Ag₂MgLa₃ (space group P4/mmm) was studied in DFT (r2SCAN), where its stiffness matrix element C11 equals 63.5 GPa, its stiffness matrix element C12 equals 38.8 GPa, its stiffness matrix element C13 equals 39.4 GPa, its stiffness matrix element C33 equals 53.9 GPa, its stiffness matrix element C44 equals 24.5 GPa and its stiffness matrix element C66 equals 29.1 GPa.
Sc4CN (space group P2/m) was studied in DFT (r2SCAN), where its stiffness matrix element C44 equals 88.0 GPa, its stiffness matrix element C55 equals 17.5 GPa, its stiffness matrix element C66 equals 17.6 GPa, its stiffness matrix element C15 equals -0.3 GPa, its stiffness matrix element C25 equals -10.5 GPa and its stiffness matrix element C35 equals 10.3 GPa.